Calculations on pseudomorphic W on Ti(0001) with r2SCAN+rVV10 (remark: this method missed its lab check on wetting; the slab's magnetism may be an artefact) yield an energy per atom to add ML 1, referenced to strain-free bulk metal (negative if wetting) of 0.90 eV, a film growth energy per atom for monolayer 2, referenced to the relaxed bulk metal of 0.29 eV, a film growth energy per atom for monolayer 3, referenced to the relaxed bulk metal of 0.42 eV, an excess surface energy of the monolayer-covered substrate over the bare substrate, bulk-metal reference of 1.94 J/m², an Eb per atom at 1 ML vs. free atoms (positive = bound) of 7.45 eV and an energy cost per atom of placing the first monolayer in the second layer, with the substrate's top layer above it of -0.60 eV.
With HSE06 on r2SCAN geometries, we obtain for an O atom (bonded to 1 In and 3 Ga at 1.92 to 2.51 Å) in amorphous InGaZnO4 of low density (4.75 g/cm³) (defect-free, quenched sample 1) (remark: such values missed their lab check; a learned potential made the glass) a C_Q (e²qQ/h) of ¹⁷O of 3.57 MHz.
Calculations on InP (F-43m) with 6.25% of the P atoms replaced by Te (1.2×10²¹ cm⁻³) (ordered doping with neutral centers, lattice parameters constrained to undoped r2SCAN+rVV10 values, excluding spin-orbit coupling) with HSE06 on r2SCAN geometries (remark: this method missed its lab check) yield a computed Δ(EC − EV) of the pristine host with the same density n of jellium-compensated electrons of -0.054 eV.
Calculations on the gas-phase dissociative electron attachment e⁻ + ZrMeF → ZrMe + F⁻ with r2SCAN-D4//ωB97X-D3(BJ) (remark: not checked against measurements; a ground state's spin is unsure) yield a thermochemical threshold Eth(0 K) of 3.53 eV.
Calculations on B bound to the Si vacancy in RhSi (Pnma, No. 62) (B with 6 Rh and 2 Si neighbors) with DFT-r2SCAN yield a minimum B-Rh distance of 2.31 Å, a minimum B-Si distance of 2.61 Å and an off-centre distance of boron from the closest ideal silicon site (vacated) of 0.02 Å.
With HSE06 on r2SCAN geometries, we obtain for an O atom (bonded to 2 In, 1 Ga and 1 Zn; 2.64 Å from the defect) at an O vacancy holding two H (charge +2; as one H on metal and a hydroxyl; the missing O was bonded to 3 In and 1 Ga; nearest metals Ga at 1.7 Å, In at 2.3 Å, In at 2.6 Å, In at 2.9 Å and In at 3.3 Å) in amorphous indium gallium zinc oxide with an atomic ratio of In:Ga:Zn = 3:1:1 (remark: such values missed their lab check; a learned potential made the glass) a C_Q (e²qQ/h) of ¹⁷O of 1.43 MHz.
With RPBE ΔSCF on r2SCAN+rVV10 geometries, we obtain for a C atom (in CH3; bonded to 3 H, and to 2 Ru of the surface) of the adsorbed product of the step AlMe3 → AlMe2* + Me* on bare Ru(0001) (coverage 0.99 per nm²) (remark: its lab check passed, but had no case like this; the product may have lower forms) an EB(C 1s) (EF = 0, calibrated to one experimental line) of 283.96 eV.
Calculations on [WO₂(C₆H₅O₇)(OH)]2- in aqueous media (distorted octahedral, singlet, ligand bound by 1 alcohol O and 2 carboxyl O, protonated at carboxyl O; ligand, in any protonation state: citrate) with ωB97M-V/SMD//B3LYP-D4 with no outer waters yield a Wiberg bond order from W to the ligand's alcohol O of 0.70, a lowest W–O(carboxyl) Wiberg bond index of 0.26, a greatest Wiberg BO of any W–O(carboxy) bond of 0.29, a min. WBI(W=O) of 1.58, a highest WBI among the W–oxo bonds of 1.60 and a Wiberg bond index (WBI) between W and the hydroxo ligand of 0.76.
With r2SCAN + Boltzmann transport with a constant mean free path, we obtain for IrGe4 (P3121) (r2SCAN structure) (remark: this method missed its lab check; so anisotropic that a polycrystal's value can lie far from the mean) an apparent charge-carrier density from the modulus of the mean Hall constant at 295 K of 0.280 ×10²² cm⁻³ and a ratio of Hall mobility to mean free path (in nm) at 295 K of 5.23 cm²/(V s).
With r2SCAN-D4//ωB97X-D3(BJ), we obtain for the Mn(CO)₂⁻ + H dissociation channel of electron attachment to an isolated MnH(CO)₂ molecule (remark: not checked against measurements; a ground state's spin is unsure) a thermochemical threshold Eth(0 K) of 1.27 eV.
With transition-state theory on HSE06-D3(BJ)//r2SCAN+rVV10, we obtain for the reaction [C4H12NSi]* + Mo(C6H6)2 → [C4H12NSi]Mo(C6H6)* + C6H6 at a full inhibitor layer of bis(dimethylamino)dimethylsilane (bound by SiMe2(NMe2)2 + H* → SiC4H12N* + C2H7N; 2.1 per nm²) on amorphous SiO₂ film surface with an areal OH density of 4.1/nm² (1.45 nm² supercell, gas pressure 10 Pa) (remark: not checked against measurements; from a constrained structure, not a true saddle; one patch of a glass that a learned potential made; the slab has a lower form; with estimated vibrations) an activation energy for reaction out of the adsorbed state from the Arrhenius equation at 250 °C of 1.92 eV and a decadic logarithm of the rate coefficient in s⁻¹ for reaction out of the adsorbed state at 250 °C of -6.5.
With DFT-r2SCAN, we obtain for an O vacancy–SH complex near the amorphous SiO₂/amorphous InGaZnO₄ interface (model 2) (at a depth of 0.5 Å in amorphous InGaZnO₄ from interface 1) (remark: one site in one model; the passivant doesn't stay bonded at the defect; this method missed its lab check) a relaxed O-H bond length, charge +1 of 0.970 Å, an ωe of the O-H stretch, charge state +1 of 3681 cm⁻¹, an anharmonic oxygen-hydrogen stretching wavenumber, charge +1 of 3500 cm⁻¹, a harmonic ν(O-D) at q = +1 of 2680 cm⁻¹ and an anharmonic O-D stretch wavenumber at charge state +1 of 2583 cm⁻¹.
With r2SCAN-D4//ωB97X-D3(BJ), we obtain for the gas-phase dissociation C2H3F → CH2=CF + H (parent molecule: fluoroethylene) (remark: not checked against measurements) an energy required to break the bond at T = 0 K of 4.54 eV.
Calculations on Ir(100) with one top-layer Ir atom replaced by O (off-site relaxation of O) with rev-vdW-DF2 (remark: the real surface reconstructs, unlike this one; metastable, as the impurity lies lower away from the site) yield a vertical offset of O above the highest atoms of the clean substrate of 1.05 Å, an O displacement from the ideal lattice site of 2.38 Å, a nearest-neighbor O–Ir distance of 2.04 Å, a Bader effective charge of O of -0.76 e and a max. host atom displacement of 0.08 Å.
Calculations on the gas-phase silylation Mo(CH2CHCH2)Cp(CO)2 + Si2H6 → Mo(SiH3)Cp(CO)2 + SiH3CH2CHCH2 with ωB97X-D3(BJ) yield a r_Mo–Si (new bond in product 1) of 2.31 Å, a Mayer bond order of the new Mo-Si bond in the first product of 1.09, a first product's Hirshfeld charge on molybdenum of 0.25 e, an interatomic distance R(Si-C) of the newly created bond in the second product of 1.88 Å, a Mayer bond order (MBO) of the newly formed Si–C bond in the second product of 1.03 and a partial atomic charge of silicon in the second product (Hirshfeld method) of 0.31 e.
With rev-vdW-DF2//r2SCAN+rVV10, we obtain for H2 adsorbed on bare rhodium(111) (0.99 nm² supercell) (remark: this method missed its lab check on desorption; its electronic state is in doubt; r2SCAN+rVV10's magnetism here may be an artefact; the adsorbed molecule has a nearly broken bond) a molecular ΔE_ads (negative for binding) of -0.45 eV.
With scalar-relativistic r2SCAN, we obtain for an isolated pair of neutral Be and Sc atoms (lowest electronic state found, positive if the Sc end is positive) a dipole moment at R = 0.3 Å of 0.45 D, a dipole moment at R = 0.35 Å of 0.30 D, a dipole moment at R = 0.4 Å of 0.08 D, a dipole moment at R = 0.45 Å of -0.22 D, a dipole moment at R = 0.5 Å of -0.55 D and a dipole moment at R = 0.6 Å of 2.73 D.
With HSE06-D3//r2SCAN+rVV10, we obtain for Cl₂ on a Si(100)-(2×1) slab whose dimers each hold one OH and one H, with all OH on the same side of the row (coverage 0.85 per nm², reacted: split into 2 × Cl (on Si), 1 Cl-Cl bond opened) (remark: not checked against measurements; other products may be lower) a reactive adsorption energy relative to the gas-phase molecule (negative = exothermic) of -3.76 eV.
Calculations on the Σ59 (553)[1-10] symmetric tilt grain boundary in rock-salt TiC with PBEsol + Landauer transport (remark: the same calculation in r2SCAN missed its lab check on pure metals' clean boundaries) yield an AR of 13.3 fΩ m², a mean electron reflectivity of 81.3 % and a Landauer conductance per unit area of 0.06099 ×10¹⁵ S/m².
Calculations on an O atom (bonded to C, and to Si of the surface; accepting an H bond from O) of intact adsorbed hexafluoroacetylacetone (enol) on bare CoSi2(111), ending in a Si-Co-Si trilayer (coverage 0.91 per nm²) with RPBE ΔSCF on r2SCAN+rVV10 geometries (remark: not checked against measurements) yield a core-level O 1s binding-energy shift (relative to O bonded to C in gaseous Hhfac, after adding the adsorbate-free surface's work function) of -2.22 eV.
With ωB97M-V/SMD//B3LYP-D4 with no outer waters, we obtain for the aqueous conversion of [Cu(HO2)(OH)(H2O)3] (square pyramidal, doublet, ligand bound by 1 O, protonated at O) to [Cu(O2)(H2O)] (linear, doublet, ligand bound by 1 O) (balanced by liquid water; ligand, in any protonation state: peroxide) (remark: not checked against measurements) a ΔG°(25 °C) of 1.7 kJ/mol.
Calculations on the gas-phase ligand exchange Ru(dmpd)2 + AlH3 → RuH(dmpd) + AlH2(dmpd) (dmpd: 2,4-dimethylpentadienyl) with PW6B95-D3(BJ)//ωB97X-D3(BJ) (remark: not checked against measurements; one step's saddle wasn't found in DFT) yield an enthalpy of the singlet transition state for step 1 of 2 relative to the separated reactants at 298 K of 9.0 kJ/mol.
Calculations on trimethylaluminium adsorbed on a full inhibitor layer of (dimethylamino)trimethylsilane (bound by SiMe3(NMe2) → SiC5H14N* + ½ H2; 2.0 per nm²) on bare W(110) (1.48 nm² cell) with transition-state theory on rev-vdW-DF2//r2SCAN+rVV10 (remark: not checked against measurements; with estimated vibrations) yield an Arrhenius activation energy for molecular desorption (250 °C) of 0.32 eV, a log10 of the first-order rate constant for molecular desorption in s⁻¹ at 150 °C of 12.0 and a log10 of the first-order rate constant for molecular desorption in s⁻¹ at 250 °C of 12.8.
Calculations on an O atom (bonded to 1 Ga and 2 Zn at 1.81 to 2.01 Å) in amorphous indium gallium zinc oxide with an atomic ratio of In:Ga:Zn = 1:3:6 (defect-free, melt-quenched sample 4) with r2SCAN with semicore states (remark: such values missed their lab check; a learned potential made the glass; the sign means little, as η is near 1) yield a C_Q (e²qQ/h) of ¹⁷O of -4.89 MHz.
With r2SCAN+rVV10, we obtain for HfCl4 adsorbed on hydroxylated wurtzite ZnO(0001) (5.6 bridging OH/nm²) (1.08 nm² supercell) (remark: includes a rearrangement of the surface; the polar slab has an unscreened field) a change in the surface-normal dipole moment per cell on adsorption, positive if its positive end is on the vacuum side of -1.14 e Å and a ΔZPE for adsorption of 0.10 eV.
Calculations on Sc on Si's site in 4H-SiC (P63mc) (on the quasi-cubic site of Si, net spin 1 μB at charge 0 and 0 μB at charge -1) with DD-r2SCAN yield a trap level Et − Ev (0/1-) of 0.64 eV and a trap depth Ec − Et (0/1-) of 2.87 eV. Experimentally, SiC (6H, P63mc) has a defect level above the valence band of 0.55 eV (for Sc, acceptor, thermal ionisation energy, one of two values, Hall or admittance spectroscopy). Experimentally, SiC (phase not stated) has a defect level above the valence band of 0.5 eV (for Sc, acceptor, thermal activation energy at low concentration).
With HSE06 (partly with r2SCAN force constants) + T-matrix and Boltzmann transport, we obtain for a Ga atom occupying an Al lattice site in alpha-Al₂O₃ (R3̄c, No. 167) (uncharged defects, concentration 1×10^20 cm^-3) (remark: the same calculation in r2SCAN missed its lab check) a mode-averaged phonon-defect scattering rate at ν = 2 THz of 0.24 ns⁻¹, a mode-averaged phonon-defect scattering rate at ν = 3 THz of 1.7 ns⁻¹, a mode-averaged phonon-defect scattering rate at ν = 4 THz of 9.8 ns⁻¹, a mode-averaged phonon-defect scattering rate at ν = 6 THz of 180 ns⁻¹, a mode-averaged phonon-defect scattering rate at ν = 8 THz of 83 ns⁻¹ and a mode-averaged phonon-defect scattering rate at ν = 12 THz of 49 ns⁻¹.
Calculations on the gas-phase dissociative ionization e⁻ + AsCl2(NHMe) → AsCl(NHMe) + Cl⁺ + 2 e⁻ with PBE0-D3(BJ)//ωB97X-D3(BJ) (remark: not checked against measurements) yield a thermochemical threshold Eth(0 K) of 16.30 eV.
With binary-encounter-Bethe (BEB) theory on Hartree-Fock orbitals with an ωB97M-V threshold, we obtain for gaseous IrCl4 (name: iridium tetrachloride) (remark: not checked against measurements; Hartree-Fock's electronic state may differ from DFT's) a Maxwellian EII rate coefficient at kT_e = 2 eV of 1.8e-16 m³/s, a Maxwellian EII rate coefficient at kT_e = 3 eV of 2e-15 m³/s, a Maxwellian EII rate coefficient at kT_e = 5 eV of 1.7e-14 m³/s and a Maxwellian EII rate coefficient at kT_e = 10 eV of 9.9e-14 m³/s.
Calculations on the band of the C-H stretch of CH3 bonded to N (the 2nd highest in wavenumber of 3 such; one mode per cell) at the reacting site after the step N-H* + HfCp(NMe2)3 → N-Hf(C5H5)(NMe2)2* + HNMe2 on NH₂/NH-terminated β-Si₃N₄(0001) (6.0 NH₂ nm⁻², 6.0 NH nm⁻²) (cell area 1.5 nm²) with DFT-PBEsol (remark: not checked against measurements; the product may have lower forms; rough, from few k-points) yield an IIR per cell (in-plane, x + y) of 15 km/mol.
With optB88-vdW//r2SCAN+rVV10, we obtain for MoCl5 adsorbed on a full inhibitor layer of diethyl sulfide (bound by Et2S → C2H5S* + C2H5*; 2.6 per nm²), less one molecule per cell, on bare Mo(110) (1.54 nm² cell) (remark: not checked against measurements; the reference layer relaxed to a lower form) a molecular ΔE_ads (negative for binding) of -6.17 eV.
With r2SCAN with half a core hole, we obtain for an O atom (neighbours In at 2.06 Å (which has 5 O), In at 2.09 Å (6 O), In at 2.10 Å (5 O)) in amorphous indium gallium zinc oxide with an atomic ratio of In:Ga:Zn = 10:1:1 (pristine, quenched model 1, 1 eV broadening, energies calibrated against the measured ZnO peak) (remark: such values missed their lab check; a learned potential made the glass) an onset energy of the oxygen K-edge NEXAFS spectrum at the 0.25 Mb level of 531.25 eV, an intensity-weighted mean energy of the O K-edge absorption (528–548 eV) of 538.28 eV, an oxygen K-edge absorption peak energy (1st of 4 peaks) of 533.4 eV, a position of the 2nd of 4 oxygen K-edge absorption peaks of 535.5 eV, a photon energy at the 3rd of 4 O K-edge absorption maxima of 539.7 eV and a 4th peak energy in O K-XANES (of 4 peaks) of 543.6 eV.